DFT results

Zr4PdAu (P4/mmm) by SOGGA -> volume 19.8 Å³ per atom
Rb₂LiZrOF₅ (I4mm) by r2SCAN -> energy of formation -3.39 eV per atom